[DD-PBE0 on HSE06 geometries] wurtzite GaN (space group P6_3mc), Be-for-Ga substitution (Be(Ga)), charge 0, spin 1/2, about C3v symmetry, nucleus: Ga with 4 N at 1.95 to 1.97 Å, 5.13 Å from the atom with the most spin, mean of 3 alike: ⁶⁹Ga quadrupole coupling constant = 3.20 MHz, spin density integrated over the atom's Voronoi cell = 0.002 electrons
[PBEsol on HSE06 geometries] beta-Ga2O3, Mo-for-Ga substitution (Mo(Ga)), charge +1, spin 1, on the Ga site with 6 O at a mean 2.00 Å, about C1 symmetry, nucleus: Ga with 4 O at 1.82 to 1.87 Å, 3.36 Å from the atom with the most spin: ⁶⁹Ga quadrupole coupling constant = 19.2 MHz, spin density integrated over the atom's Voronoi cell = 0.008 electrons